DFT results

| compound | case | theory | remark | result |
|---|---|---|---|---|
| AlBr₂* on Al-terminated Al₃Ti(110) | - | r2SCAN+rVV10//rev-vdW-DF2 | the same calculation in rev-vdW-DF2 missed its lab check | formation energy referenced to solid Al and gas-phase HBr and H₂ -3.73 eV |
| Cl_O in amorphous In-Zn oxide (In:Zn = 2:1) | O site whose first shell was In at 2.07, 2.15, 2.23 and 2.52 Å, electron chemical potential at the CBM, atomic chemical potentials set by ½Cl₂ and ½O₂ | HSE06 | a learned potential made the glass; not checked against measurements; one site in one model; the ion has left its site, so it's more like an interstitial near a neutral vacancy; includes a lasting rearrangement of the glass | E_f (q = -1) 2.89 eV |
| Mo(CH₃)Cl₄ adsorbate on Mo(111) | - | r2SCAN+rVV10//rev-vdW-DF2 | the same calculation in rev-vdW-DF2 missed its lab check; some starts fell apart, so it may be short-lived | formation energy referenced to solid Mo and gas-phase CH₄, HCl and H₂ -6.82 eV |
| interstitial H near the interface of amorphous Al2O3 on amorphous InGaZn4O7 | 0.8 Å into the amorphous Al2O3 from interface 1, bonded to 1 O at charge +1, bonded to 1 Ga at charge -1, Fermi level at the VBM of amorphous InGaZn4O7, against H2 molecules | r2SCAN | one site in one model; includes a wider rearrangement of the stack; not checked against measurements | E_f (q = -1) 2.46 eV |
| amorphous gallium zinc oxide (Ga:Zn = 1:1 in atomic ratio) with interstitial fluorine | fluoride site at q = -1, bond lengths F–Ga 1.89 Å and F–Zn 2.07 Å, EF at the CBM, referenced to ½F₂ | HSE06 | a learned potential made the glass; not checked against measurements; one site in one model | E_f (q = -1) -3.44 eV |
| (O₂)_i in a-InGaO (In:Ga = 1:1) | averaged over sites adjacent to voids, EF at the CBM, relative to O₂ gas | HSE06 | a learned potential made the glass; not checked against measurements, and a related check on crystals missed; without dispersion | E_f (q = 0) 1.25 eV; E_f (q = -1) 0.59 eV; E_f (q = -2) 0.09 eV |
| CH₃CC* on Si-terminated NiSi₂(111) | - | RPBE//rev-vdW-DF2 | the same calculation in rev-vdW-DF2 missed its lab check | energy of formation from CH₄(g) and H₂(g) 4.82 eV |
| H interstitial defect in the vicinity of the orthorhombic Hf₀.₅Zr₀.₅O₂(100)/a-SiO₂ interface | 2.7 Å into the amorphous SiO2 from interface 2, bonded to 1 O at charge +1, bonded to 1 Si + 1 Zr at charge -1, Fermi level at the VBM of orthorhombic Hf0.5Zr0.5O2, against H2 molecules | HISS | one site in one model; its depth differs with its charge; not checked against measurements | E_f (q = -1) 5.28 eV |
| chlorine substituting for oxygen in amorphous indium gallium zinc oxide (In:Ga:Zn = 1:1:2) | average over 3 sites with 2 In and 2 Zn in the defect anion's first shell, εF at the CBM, chemical potentials ½E(Cl₂) and ½E(O₂) | HSE06 | a learned potential made the glass; not checked against measurements | E_f (q = +1) 1.47 eV |
| CH3CH2CH2 adsorbed on Si-terminated HfSi(210) (axes b < c < a) | - | r2SCAN+rVV10//rev-vdW-DF2 | the same calculation in rev-vdW-DF2 missed its lab check | energy of formation from CH₄(g) and H₂(g) 1.86 eV |
| CH3CH2CH2 adsorbed on Al/Sc-terminated Al3Sc(111) | - | rev-vdW-DF2 | this method missed its lab check | energy of formation from CH₄(g) and H₂(g) 1.46 eV |
| Ta(CH₃)Cl₂* on Al-terminated Al₃Ta(110) | - | RPBE//rev-vdW-DF2 | the same calculation in rev-vdW-DF2 missed its lab check | formation energy referenced to solid Ta and gas-phase CH₄, HCl and H₂ -1.13 eV |
| SiCl₂OCH₃* on Si-terminated NbSi₂(10-12) | - | optB88-vdW//rev-vdW-DF2 | the same calculation in rev-vdW-DF2 missed its lab check | formation energy referenced to gas-phase CH₄, H₂O, SiH₄, HCl and H₂ -2.79 eV |
| Ru(PF₃)₄* on Al-terminated RuAl(100) | - | RPBE//rev-vdW-DF2 | the same calculation in rev-vdW-DF2 missed its lab check; some starts fell apart, so it may be short-lived | formation energy referenced to solid Ru and gas-phase HF, PH₃ and H₂ -6.25 eV |
| interstitial Cl in amorphous Ga2O3 | at a site where it rests at charge -1 as a chloride ion, with Cl bonded to Ga at 2.30 Å, Fermi level at the conduction band minimum, against ½Cl2 | DD-PBE0 | a learned potential made the glass; not checked against measurements; one site in one model | E_f (q = -1) -1.65 eV |
| CH₃CH₂CH₂ adsorbed on Si-terminated t-MoSi₂(112) | - | r2SCAN+rVV10//rev-vdW-DF2 | the same calculation in rev-vdW-DF2 missed its lab check | energy of formation from CH₄(g) and H₂(g) 0.90 eV |
| CNH adsorbate on Rh(111) | - | RPBE//rev-vdW-DF2 | the same calculation in rev-vdW-DF2 missed its lab check | energy of formation from CH₄(g), NH₃(g) and H₂(g) 2.09 eV |
| interstitial O in amorphous In-Ga oxide (In:Ga = 1:2) | at a site where it rests at charge 0 as a peroxide ion, with O bonded to Ga at 1.95 Å, In at 2.36 Å, and O bonded to Ga at 1.91 Å, In at 2.17 Å, Fermi level at the conduction band minimum, against ½O2 | HISS | a learned potential made the glass; not checked against measurements, and a related check on crystals missed; a single hole may be bound too weakly; one site in one model; includes a lasting rearrangement of the glass | E_f (q = -1) -0.25 eV |
| cyclo[CH2CH2CH2CHCHCH] adsorbed on Mo/N-terminated β-Mo2N(001) | - | rev-vdW-DF2 | this method missed its lab check | energy of formation from CH₄(g) and H₂(g) 3.63 eV |
| chlorine substituting for oxygen in amorphous indium gallium zinc oxide (In:Ga:Zn = 1:4:1) | O site originally coordinated by three Ga at 1.90, 1.90 and 1.92 Å, Fermi level at the CBM, relative to ½Cl₂ and ½O₂ | HSE06 | a learned potential made the glass; not checked against measurements; one site in one model; may include the glass's own relaxation; includes a lasting rearrangement of the glass | E_f (q = +1) 2.72 eV; E_f (q = -1) 3.19 eV |
| CHCHC(ads) on TiN(100) with N/Ti termination | - | r2SCAN+rVV10//rev-vdW-DF2 | the same calculation in rev-vdW-DF2 missed its lab check | energy of formation from CH₄(g) and H₂(g) 5.51 eV |
| CH₃CHOH adsorbate on Ni(111) | - | r2SCAN+rVV10//rev-vdW-DF2 | the same calculation in rev-vdW-DF2 missed its lab check | energy of formation from CH₄(g), H₂O(g) and H₂(g) 1.73 eV |
| Si on C's site near the interface of SiO2 on 4H-SiC(11-20) | 0.3 Å into the 4H-SiC from interface 2, at a site bonded to 1 O + 3 Si, Fermi level at the VBM of 4H-SiC, against Si and graphite | r2SCAN | one site in one model; includes a wider rearrangement of the stack; not checked against measurements | E_f (q = -2) 7.09 eV |
| CCH₂OH adsorbate on Ru(0001) | - | rev-vdW-DF2 | this method missed its lab check | energy of formation from CH₄(g), H₂O(g) and H₂(g) 1.68 eV |
| IrF on I-precovered Ir(111) (2.9 I/nm²) | slab cell with a surface area of 1.03 nm² | rev-vdW-DF2 | this method missed its lab check on clean surfaces | formation energy referenced to solid Ir and gas-phase HF and H₂ 0.75 eV; ΔΔE_ads vs. clean surface (positive = weaker binding) 0.05 eV |
| SiCl₃ adsorbed on δ-Ni₂Si(100) (b < a < c setting) with Ni termination | - | r2SCAN+rVV10//rev-vdW-DF2 | the same calculation in rev-vdW-DF2 missed its lab check | energy of formation from HCl(g), SiH₄(g) and H₂(g) -4.23 eV |
| CCHCHCHCC adsorbed on Si-terminated tetragonal WSi2(112) | - | rev-vdW-DF2 | this method missed its lab check | energy of formation from CH₄(g) and H₂(g) 7.51 eV |
| COH adsorbed on Si/Ti-terminated C54-TiSi2(131) (axes a < b < c) | - | optB88-vdW//rev-vdW-DF2 | the same calculation in rev-vdW-DF2 missed its lab check | energy of formation from CH₄(g), H₂O(g) and H₂(g) 1.48 eV |
| SiIN(C(CH₃)(NCH₃))(CH₃) on CoSi₂(111) with Si termination | - | optB88-vdW//rev-vdW-DF2 | the same calculation in rev-vdW-DF2 missed its lab check | formation energy referenced to gas-phase CH₄, NH₃, SiH₄, HI and H₂ 1.21 eV |
| interstitial O in amorphous InGaZnO4 | at a site where it rests at charge 0 as a peroxide ion, with O bonded to In at 2.22 Å, and O bonded to Ga at 1.92 Å, Ga at 2.08 Å, In at 2.39 Å, Fermi level at the conduction band minimum, against ½O2 | HSE06 | a learned potential made the glass; not checked against measurements, and a related check on crystals missed; one site in one model | E_f (q = 0) 1.35 eV |
| CHCHCHCHCH(ads) on RhAl(110) with Al/Rh termination | - | r2SCAN+rVV10//rev-vdW-DF2 | the same calculation in rev-vdW-DF2 missed its lab check | energy of formation from CH₄(g) and H₂(g) 6.40 eV |
| nitrogen substituting for oxygen in amorphous indium gallium zinc oxide (In:Ga:Zn = 2:2:1) | O site, d(O–Ga) = 1.85, 1.86 Å and d(O–In) = 2.25 Å in the pristine structure, EF = E_CBM, chemical potentials from ½N₂ and ½O₂ | HSE06 | a learned potential made the glass; not checked against measurements, and a related check on crystals missed; one site in one model | E_f (q = +1) 5.81 eV; E_f (q = -1) 4.09 eV |